| Crystal | Space group | Case | Functional | Remark | Result |
|---|---|---|---|---|---|
| VTaO<sub>5</sub> | P2<sub>1</sub>/c, #14 | conduction-band electrons | hybrid DFT (HSE06) | - | S at carrier concentration 1e+21 cm⁻³ and T = 900 K -88 μV/K |
| AlLaTeO<sub>6</sub> | P-31c, #163 | mobile holes (h⁺) | HSE06+SOC | - | S at carrier concentration 1e+18 cm⁻³ and T = 900 K 869 μV/K; S at carrier concentration 1e+19 cm⁻³ and T = 900 K 671 μV/K; S at carrier concentration 1e+20 cm⁻³ and T = 900 K 473 μV/K; S at carrier concentration 1e+21 cm⁻³ and T = 900 K 275 μV/K |
| lithium hydrogen difluoride (LiHF<sub>2</sub>) | R-3m, #166 | mobile holes (h⁺) | HSE06+SOC | - | S at carrier concentration 1e+18 cm⁻³ and T = 900 K 949 μV/K; S at carrier concentration 1e+19 cm⁻³ and T = 900 K 751 μV/K; S at carrier concentration 1e+20 cm⁻³ and T = 900 K 552 μV/K; S at carrier concentration 1e+21 cm⁻³ and T = 900 K 354 μV/K |
| Ba2Sn | Pnma | holes | r²SCAN+SOC | The undoped crystal's own electrons and holes change the coefficient by 10 μV/K or more up to 10¹⁹ per cm³ at 600 K and up to 10²⁰ at 900 K, and the second set's often at heavier doping and lower temperature too. Those values, of which some even have their sign reversed, hang on the gap, and on giving electrons and holes the same relaxation time. r2SCAN usually makes a gap too narrow. HSE06 gives these bands a gap of 0.38 eV | S at carrier concentration 1e+19 cm⁻³ and T = 900 K 19 μV/K |
| Zn4InGaO7 | P63/mmc | electrons | HSE06+SOC | - | S at carrier concentration 1e+18 cm⁻³ and T = 900 K -460 μV/K; S at carrier concentration 1e+19 cm⁻³ and T = 900 K -266 μV/K; S at carrier concentration 1e+20 cm⁻³ and T = 900 K -100 μV/K |
| Nb<sub>7</sub>LaO<sub>19</sub> | P321, #150 | conduction-band electrons | r²SCAN+SOC | - | S at carrier concentration 1e+18 cm⁻³ and T = 900 K -714 μV/K; S at carrier concentration 1e+19 cm⁻³ and T = 900 K -516 μV/K; S at carrier concentration 1e+20 cm⁻³ and T = 900 K -317 μV/K; S at carrier concentration 1e+21 cm⁻³ and T = 900 K -117 μV/K |
| Pb<sub>5</sub>I<sub>2</sub>F<sub>8</sub> | R3m, #160 | mobile holes (h⁺) | HSE06+SOC | - | S at carrier concentration 1e+18 cm⁻³ and T = 900 K 614 μV/K; S at carrier concentration 1e+19 cm⁻³ and T = 900 K 416 μV/K; S at carrier concentration 1e+20 cm⁻³ and T = 900 K 228 μV/K; S at carrier concentration 1e+21 cm⁻³ and T = 900 K 113 μV/K |
| SnAs<sub>4</sub>Se<sub>7</sub> | P-3m1, #164 | mobile holes (h⁺) | r²SCAN+SOC | The undoped crystal's own electrons and holes change the coefficient by 10 μV/K or more up to 10¹⁸ per cm³ at 300 K, up to 10¹⁹ at 600 K and up to 10²⁰ at 900 K, and the second set's often at heavier doping and lower temperature too. Those values, of which some even have their sign reversed, hang on the gap, and on giving electrons and holes the same relaxation time. r2SCAN usually makes a gap too narrow. HSE06 gives these bands a gap of 0.42 eV | S at carrier concentration 1e+18 cm⁻³ and T = 900 K -50 μV/K; S at carrier concentration 1e+19 cm⁻³ and T = 900 K 17 μV/K |
| ZrSe<sub>5</sub> | Cmcm, #63 | mobile holes (h⁺) | HSE06+SOC | - | S at carrier concentration 1e+18 cm⁻³ and T = 900 K -13 μV/K |
| Zn5SeS4 | P3m1 | electrons | r²SCAN+SOC | - | S at carrier concentration 1e+18 cm⁻³ and T = 900 K -422 μV/K; S at carrier concentration 1e+19 cm⁻³ and T = 900 K -230 μV/K; S at carrier concentration 1e+20 cm⁻³ and T = 900 K -87 μV/K |
| Sn5TeS4 | C2/m | electrons | HSE06+SOC | - | S at carrier concentration 1e+18 cm⁻³ and T = 900 K 8 μV/K; S at carrier concentration 1e+21 cm⁻³ and T = 900 K -82 μV/K |
| gallium sesquisulfide (Ga<sub>2</sub>S<sub>3</sub>) | R-3m, #166 | mobile holes (h⁺) | HSE06+SOC | - | S at carrier concentration 1e+18 cm⁻³ and T = 900 K 293 μV/K; S at carrier concentration 1e+19 cm⁻³ and T = 900 K 600 μV/K; S at carrier concentration 1e+20 cm⁻³ and T = 900 K 412 μV/K; S at carrier concentration 1e+21 cm⁻³ and T = 900 K 221 μV/K |
| magnesium hydrogen selenite (Mg(HSeO<sub>3</sub>)<sub>2</sub>) | P2<sub>1</sub>/c, #14 | mobile holes (h⁺) | HSE06+SOC | The holes are so heavy that they may hop rather than move in bands, which the calculation assumes | S at carrier concentration 1e+18 cm⁻³ and T = 900 K 825 μV/K; S at carrier concentration 1e+19 cm⁻³ and T = 900 K 627 μV/K; S at carrier concentration 1e+20 cm⁻³ and T = 900 K 428 μV/K; S at carrier concentration 1e+21 cm⁻³ and T = 900 K 227 μV/K |
| ordered W<sub>0.25</sub>Mo<sub>0.75</sub>Te<sub>0.5</sub>Se<sub>1.5</sub> | P3m1, #156 | mobile holes (h⁺) | HSE06+SOC | - | S at carrier concentration 1e+18 cm⁻³ and T = 900 K 16 μV/K |
| Ag<sub>2</sub>SrO<sub>4</sub> | I4<sub>1</sub>/a, #88 | mobile holes (h⁺) | HSE06+SOC | The holes are so heavy that they may hop rather than move in bands, which the calculation assumes | S at carrier concentration 1e+18 cm⁻³ and T = 900 K 879 μV/K; S at carrier concentration 1e+19 cm⁻³ and T = 900 K 680 μV/K; S at carrier concentration 1e+20 cm⁻³ and T = 900 K 482 μV/K; S at carrier concentration 1e+21 cm⁻³ and T = 900 K 285 μV/K |
| TlHgAsS3 | Cmce | electrons | HSE06+SOC | - | S at carrier concentration 1e+21 cm⁻³ and T = 900 K -117 μV/K |
| CuP<sub>10</sub> | P-1, #2 | conduction-band electrons | r²SCAN+SOC | The undoped crystal's own electrons and holes change the coefficient by 10 μV/K or more up to 10¹⁸ per cm³ at 900 K, and the second set's often at heavier doping and lower temperature too. Those values hang on the gap, and on giving electrons and holes the same relaxation time. r2SCAN usually makes a gap too narrow. HSE06 gives these bands a gap of 1.67 eV | S at carrier concentration 1e+21 cm⁻³ and T = 900 K -109 μV/K |
| PtCaGe<sub>2</sub> | Immm, #71 | conduction-band electrons | HSE06+SOC | - | S at carrier concentration 1e+21 cm⁻³ and T = 900 K -6 μV/K |
| calcium aluminum pentahydride (CaAlH<sub>5</sub>) | P2<sub>1</sub>/c, #14 | conduction-band electrons | HSE06+SOC | - | S at carrier concentration 1e+21 cm⁻³ and T = 900 K -63 μV/K |
| Sb4SiTe7 | P-3m1 | holes | r²SCAN+SOC | The undoped crystal's own electrons and holes change the coefficient by 10 μV/K or more up to 10¹⁸ per cm³ at 300 K, up to 10¹⁹ at 600 K and up to 10²⁰ at 900 K, and the second set's often at heavier doping and lower temperature too. Those values hang on the gap, and on giving electrons and holes the same relaxation time. r2SCAN usually makes a gap too narrow. HSE06 gives these bands a gap of 0.08 eV | S at carrier concentration 1e+19 cm⁻³ and T = 900 K 80 μV/K |
| C<sub>16</sub>H<sub>24</sub>AgKN<sub>4</sub>O<sub>12</sub> | I4/m, #87 | mobile holes (h⁺) | HSE06+SOC | The holes are so heavy that they may hop rather than move in bands, which the calculation assumes | S at carrier concentration 1e+18 cm⁻³ and T = 900 K 800 μV/K; S at carrier concentration 1e+19 cm⁻³ and T = 900 K 602 μV/K; S at carrier concentration 1e+20 cm⁻³ and T = 900 K 404 μV/K; S at carrier concentration 1e+21 cm⁻³ and T = 900 K 213 μV/K |
| ScRhSi2 | Pnma | electrons | r²SCAN+SOC | The undoped crystal's own electrons and holes change the coefficient by 10 μV/K or more up to 10²¹ per cm³ at 300 K, up to 10²¹ at 600 K and up to 10²¹ at 900 K, and the second set's often at heavier doping and lower temperature too. Those values, of which some even have their sign reversed, hang on the overlap, and on giving electrons and holes the same relaxation time. HSE06 gives these bands no gap | S at carrier concentration 1e+19 cm⁻³ and T = 900 K 9 μV/K; S at carrier concentration 1e+20 cm⁻³ and T = 900 K 9 μV/K |
| Ag4TiSe4 | I-42m | electrons | HSE06+SOC | - | S at carrier concentration 1e+18 cm⁻³ and T = 900 K -736 μV/K; S at carrier concentration 1e+19 cm⁻³ and T = 900 K -538 μV/K; S at carrier concentration 1e+20 cm⁻³ and T = 900 K -341 μV/K; S at carrier concentration 1e+21 cm⁻³ and T = 900 K -154 μV/K |
| CdCu<sub>2</sub>SiSe<sub>2</sub>S<sub>2</sub> | Fmm2, #42 | mobile holes (h⁺) | HSE06+SOC | - | S at carrier concentration 1e+18 cm⁻³ and T = 900 K 789 μV/K; S at carrier concentration 1e+19 cm⁻³ and T = 900 K 591 μV/K; S at carrier concentration 1e+20 cm⁻³ and T = 900 K 395 μV/K; S at carrier concentration 1e+21 cm⁻³ and T = 900 K 209 μV/K |